{"compound": "CeAl3", "space_group": "Pm-3m", "system": "(111) surface, 9.9 Å film", "method": "PBEsol", "remark": "doubtful", "electronic DOS in a window of about ±0.2 eV centered on the Fermi energy [states/eV per atom]": 1.661}
{"compound": "Au (gold)", "space_group": "Fm-3m", "system": "(111) slab, thickness t = 11.8 Å", "method": "PBEsol", "electronic DOS in a window of about ±0.2 eV centered on the Fermi energy [states/eV per atom]": 0.301}
{"compound": "TiTe2 (titanium ditelluride)", "space_group": "R3m", "system": "isolated sheet, number of layers: 2", "method": "PBE+SOC", "electronic DOS in a window of about ±0.2 eV centered on the Fermi energy [states/eV per atom]": 0.484}
{"compound": "ZrN (zirconium nitride)", "system": "slab cut parallel to the (10-10) plane, around 8 angstroms thick, outermost zirconium swapped out for hafnium", "method": "PBE", "electronic DOS in a window of about ±0.2 eV centered on the Fermi energy [states/eV per atom]": 0.372}
{"compound": "(100)-oriented TiGaSb surface", "space_group": "Fdd2", "system": "thickness t = 7.9 Å", "method": "PBEsol", "electronic DOS in a window of about ±0.2 eV centered on the Fermi energy [states/eV per atom]": 0.850}
{"compound": "(311)-oriented CaF2-type platinum dialuminide surface", "system": "thickness t = 10.7 Å", "method": "PBEsol", "electronic DOS in a window of about ±0.2 eV centered on the Fermi energy [states/eV per atom]": 0.468}
{"compound": "TaGa3", "system": "slab cut parallel to the (100) plane, film thickness ~10 Å", "method": "optB86b-vdW", "electronic DOS in a window of about ±0.2 eV centered on the Fermi energy [states/eV per atom]": 0.435}
{"compound": "(001)-oriented orthorhombic chromium monoboride surface", "system": "thickness t = 5.8 Å", "method": "PBEsol", "remark": "doubtful", "electronic DOS in a window of about ±0.2 eV centered on the Fermi energy [states/eV per atom]": 0.970}
{"compound": "(010)-oriented Fe3CoPdNi surface", "space_group": "Cm", "system": "thickness t = 5.4 Å", "method": "PBEsol", "electronic DOS in a window of about ±0.2 eV centered on the Fermi energy [states/eV per atom]": 1.057, "spin polarization near the Fermi level [%]": -67.18, "maximum spin magnetic moment on a single atom [μB]": 2.957}
{"compound": "ZrGe", "space_group": "Pnma", "system": "(100) surface, 14.2 Å film", "method": "PBEsol", "electronic DOS in a window of about ±0.2 eV centered on the Fermi energy [states/eV per atom]": 0.522}
{"compound": "rock-salt HfC", "space_group": "Fm-3m", "system": "(001) surface, 9.3 Å film", "method": "rVV10", "electronic DOS in a window of about ±0.2 eV centered on the Fermi energy [states/eV per atom]": 0.149}
{"compound": "(100)-oriented WGeSn surface", "space_group": "C2/m", "system": "thickness t = 17.3 Å", "method": "PBEsol", "electronic DOS in a window of about ±0.2 eV centered on the Fermi energy [states/eV per atom]": 0.586}
{"compound": "(11-20)-oriented PtNi2Cu2Al5 surface", "space_group": "P3m1", "system": "thickness t = 6.0 Å", "method": "PBE", "electronic DOS in a window of about ±0.2 eV centered on the Fermi energy [states/eV per atom]": 0.451}
{"compound": "(111)-oriented 3C-silver surface", "system": "thickness t = 7.2 Å", "method": "SCAN", "electronic DOS in a window of about ±0.2 eV centered on the Fermi energy [states/eV per atom]": 0.292}
{"compound": "LaB12 (lanthanum dodecaboride)", "space_group": "Fm-3m", "system": "(001) slab, thickness t = 3.8 Å", "method": "PBE+D3", "electronic DOS in a window of about ±0.2 eV centered on the Fermi energy [states/eV per atom]": 0.183}
{"compound": "(11-20)-oriented TaNbN2 surface", "space_group": "P-6m2", "system": "thickness t = 8.8 Å", "method": "LDA", "electronic DOS in a window of about ±0.2 eV centered on the Fermi energy [states/eV per atom]": 0.536}
{"compound": "NbCoNiSi2", "space_group": "I-4m2", "method": "PBE", "electronic DOS in a window of about ±0.2 eV centered on the Fermi energy [states/eV per atom]": 0.613, "spin polarization near the Fermi level [%]": 24.66, "maximum spin magnetic moment on a single atom [μB]": 0.241}
{"compound": "TaS2", "space_group": "R-3m", "method": "PBE+D3(BJ)", "electronic DOS in a window of about ±0.2 eV centered on the Fermi energy [states/eV per atom]": 0.471, "avg. Fermi velocity vF [10⁵ m/s]": 5.488}
{"compound": "(010)-oriented Sn2GeSi surface", "space_group": "Cm", "system": "thickness t = 8.2 Å", "method": "revPBE", "remark": "doubtful", "electronic DOS in a window of about ±0.2 eV centered on the Fermi energy [states/eV per atom]": 0.560}
{"compound": "(110)-oriented TaTiC2 surface", "space_group": "P4/mmm", "system": "thickness t = 6.6 Å", "method": "PBEsol", "electronic DOS in a window of about ±0.2 eV centered on the Fermi energy [states/eV per atom]": 0.281}
{"compound": "(11-20)-oriented TiNbCN surface", "space_group": "R3m", "system": "thickness t = 6.2 Å", "method": "vdW-DF-C09", "remark": "doubtful", "electronic DOS in a window of about ±0.2 eV centered on the Fermi energy [states/eV per atom]": 0.471}
{"compound": "(11-20)-oriented ZrMoN2 surface", "space_group": "P-6m2", "system": "thickness t = 7.5 Å", "method": "PBEsol", "electronic DOS in a window of about ±0.2 eV centered on the Fermi energy [states/eV per atom]": 0.715}
{"compound": "Ga2AsI", "space_group": "Cm", "system": "isolated sheet, number of layers: 2", "method": "LDA", "electronic DOS in a window of about ±0.2 eV centered on the Fermi energy [states/eV per atom]": 0.148}
{"compound": "CsCl-type LiHg", "space_group": "Pm-3m", "method": "r2SCAN+SOC", "electronic DOS in a window of about ±0.2 eV centered on the Fermi energy [states/eV per atom]": 0.289, "avg. Fermi velocity vF [10⁵ m/s]": 12.14}